compound, symmetry, case, functional, result
hexagonal AcBeSi, P6_3/mmc, (10-11) facet, DFT-r2SCAN, surface energy 1.2 J/m2
orthorhombic SrCuZn2, Cmcm, -, DFT-r2SCAN, density 5.65 g/cm³; energy above competing phases 2 meV/atom; cohesive energy 2.37 eV/atom; states at Fermi level 0.46 per eV per atom